2H-WS2 (P63/mmc), Bi on S's site
functional: r²SCAN+rVV10 with HSE06 band edges
unpaired electrons (charge 0): 1
unpaired electrons (charge -1): 0.00

FeSi2 (Cmce), As on Si's site, site 16g at 0.13 0.23 0.45
functional: r²SCAN with HSE06 band edges
unpaired electrons (charge +1): 0.00
unpaired electrons (charge 0): 1

kyawthuite (bismuth antimonate) (C2/c), point defect O_{i}
functional: r²SCAN with HSE06 band edges
unpaired electrons (charge +4): 0.00
unpaired electrons (charge +2): 0.00
unpaired electrons (charge +1): 1
unpaired electrons (charge 0): 0.00
unpaired electrons (charge -2): 0.00

tetragonal yttrium oxyfluoride, point defect O_{F}
functional: r²SCAN with HSE06 band edges
remark: further charges may be stable
unpaired electrons (charge 0): 1
unpaired electrons (charge -1): 0.00

ordered Mg0.25Zn0.75S (P-43m), point defect Zn_{i}
functional: r²SCAN with HSE06 band edges
remark: further charges may be stable
unpaired electrons (charge +2): 0.00
unpaired electrons (charge 0): 0.00
unpaired electrons (charge -1): 1

RbLiMoO4 (Cc), interstitial Rb
functional: r²SCAN with HSE06 band edges
remark: further charges may be stable
unpaired electrons (charge +1): 0.00
unpaired electrons (charge 0): 1

ordered Sb2Se1.5S1.5 (Pmc2_1), point defect N_{S}, site 2b at 0.5 0.45 0.27
functional: r²SCAN+rVV10 with HSE06 band edges
unpaired electrons (charge +3): 2
unpaired electrons (charge +2): 1
unpaired electrons (charge -1): 0.00

Bi2O7Si2 (C2/m), point defect V_{Si}
functional: r²SCAN with HSE06 band edges
unpaired electrons (charge +3): 1
unpaired electrons (charge +2): 0.00
unpaired electrons (charge +1): 1
unpaired electrons (charge -1): 1
unpaired electrons (charge -2): 0.00
unpaired electrons (charge -4): 0.00

olivine-type calcium thiosilicate, point defect S_{i}
functional: r²SCAN with HSE06 band edges
unpaired electrons (charge +2): 0.00
unpaired electrons (charge +1): 1
unpaired electrons (charge 0): 0.00
unpaired electrons (charge -2): 0.00

AsBi2Ca6P (P2_1/c), point defect La_{Ca}, site 4e at 0.25 0.69 0.05
functional: r²SCAN+rVV10 with HSE06 band edges
remark: further charges may be stable
unpaired electrons (charge +1): 0.00
unpaired electrons (charge 0): 1

3R β-CuSCN (R3m), interstitial H
functional: r²SCAN with HSE06 band edges
unpaired electrons (charge +1): 0.00
unpaired electrons (charge 0): 1
unpaired electrons (charge -1): 0.00

2H-tungsten diselenide (P6_3/mmc), point defect Mn_{W}
functional: r²SCAN+rVV10 with HSE06 band edges
unpaired electrons (charge +1): 0.00
unpaired electrons (charge 0): 1
unpaired electrons (charge -1): 2
unpaired electrons (charge -2): 3

zirconium tetrafluoride (P2_1/c), point defect V_{F}, site 4e at 0.14 0.66 0.52
functional: r²SCAN with HSE06 band edges
unpaired electrons (charge +1): 0.00
unpaired electrons (charge 0): 1

BaO12Sn4Zn3 (Im-3), point defect N_{O}
functional: r²SCAN with HSE06 band edges
unpaired electrons (charge +3): 0.00
unpaired electrons (charge +2): 1
unpaired electrons (charge +1): 2
unpaired electrons (charge 0): 1
unpaired electrons (charge -1): 0.00

Ag3NO3Se (R3c), point defect O_{i}
functional: r²SCAN with HSE06 band edges
remark: further charges may be stable
unpaired electrons (charge 0): 0.00
unpaired electrons (charge -1): 1

CaO12S3Zr (R3c), point defect La_{Ca}
functional: r²SCAN with HSE06 band edges
remark: further charges may be stable
unpaired electrons (charge +1): 0.00
unpaired electrons (charge 0): 1

AsCdGeP (Cc), point defect O_{P}
functional: r²SCAN with HSE06 band edges
unpaired electrons (charge +1): 0.00
unpaired electrons (charge 0): 1
unpaired electrons (charge -1): 0.00

Cd2ZnTe3 (Cc), Te on Cd's site, site 4a at 0.0 0.25 0.5
functional: r²SCAN+rVV10 with HSE06 band edges
unpaired electrons (charge +2): 0.00
unpaired electrons (charge +1): 1
unpaired electrons (charge 0): 0.00
unpaired electrons (charge -1): 1
unpaired electrons (charge -2): 0.00

NH4Y(C2O4)(SO4)·H2O (P21/c), F on O's site, site 4e at 0.18 0.08 0.95
functional: r²SCAN+rVV10 with HSE06 band edges
unpaired electrons (charge +1): 0.00
unpaired electrons (charge 0): 1
unpaired electrons (charge -1): 0.00

BaTaF7 (Pa-3), Hf on Ta's site
functional: r²SCAN with HSE06 band edges
unpaired electrons (charge 0): 1
unpaired electrons (charge -1): 0.00

LiTiF5 (C2/c), Ga on Ti's site
functional: r²SCAN with HSE06 band edges
remark: further charges may be stable
unpaired electrons (charge 0): 1
unpaired electrons (charge -1): 0.00

Zn2SnSiN4 (Pmn21), Li on Zn's site
functional: r²SCAN with HSE06 band edges
remark: further charges may be stable
unpaired electrons (charge 0): 1
unpaired electrons (charge -1): 0.00

C6H4Ag2N2O5 (P2_1/c), point defect V_{H}, site 4e at 0.16 0.51 0.37
functional: r²SCAN+rVV10 with HSE06 band edges
unpaired electrons (charge +1): 0.00
unpaired electrons (charge 0): 1
unpaired electrons (charge -1): 0.00

Sr3SbBO3 (P63/mmc), Sb vacancy
functional: r²SCAN with HSE06 band edges
unpaired electrons (charge +2): 1
unpaired electrons (charge +1): 0.00
unpaired electrons (charge 0): 1
unpaired electrons (charge -1): 2

strontium gallium tantalate (I4/m), point defect N_{O}, site 4e at 0 0 0.25
functional: r²SCAN with HSE06 band edges
remark: further charges may be stable
unpaired electrons (charge +3): 2
unpaired electrons (charge +2): 1
unpaired electrons (charge 0): 1
unpaired electrons (charge -1): 0.00

Cu3POSe3 (Cm), interstitial Se
functional: r²SCAN with HSE06 band edges
remark: further charges may be stable
unpaired electrons (charge 0): 0.00
unpaired electrons (charge -1): 1
unpaired electrons (charge -2): 0.00

monoclinic yttrium niobate, point defect V_{Nb}
functional: r²SCAN with HSE06 band edges
unpaired electrons (charge +3): 0.00
unpaired electrons (charge +2): 1
unpaired electrons (charge 0): 1
unpaired electrons (charge -1): 0.00
unpaired electrons (charge -2): 1
unpaired electrons (charge -3): 0.00

AgCuIn2S4 (I-42m), point defect Mn_{Cu}
functional: r²SCAN with HSE06 band edges
remark: further charges may be stable
unpaired electrons (charge +1): 5

FePtSb2Ti2 (I-42d), point defect V_{Sb}
functional: r²SCAN with HSE06 band edges
unpaired electrons (charge +2): 1
unpaired electrons (charge +1): 0.00
unpaired electrons (charge 0): 1
unpaired electrons (charge -1): 2
unpaired electrons (charge -2): 3
unpaired electrons (charge -3): 2

BaMo4O8(PO4)2 (I-42m), La on Ba's site
functional: r²SCAN with HSE06 band edges
remark: further charges may be stable
unpaired electrons (charge +1): 0.00
unpaired electrons (charge 0): 1

Ca2Ge7O16 (P-4b2), point defect H_{i}
functional: r²SCAN with HSE06 band edges
unpaired electrons (charge +1): 0.00
unpaired electrons (charge 0): 1
unpaired electrons (charge -1): 0.00

I4Na2Pb (Cmmm), point defect V_{Pb}
functional: r²SCAN+rVV10 with HSE06 band edges
unpaired electrons (charge +1): 1
unpaired electrons (charge 0): 0.00
unpaired electrons (charge -1): 1
unpaired electrons (charge -2): 0.00